DFT results

Compound  Space group  Theory  Volume per atom [Å³/atom]
Cu3SiO5  Pc  r²SCAN  11.7